First-principles data

## C₃I₃As₃ (space group R3̄c), under 3 GPa
HSE06+D3 results
calculated band gap: 1.6 eV